Computed values

Crystal	Symmetry	Theory	Computed band gap Eg [eV]
aluminum niobate	P2/c	HSE06	4.75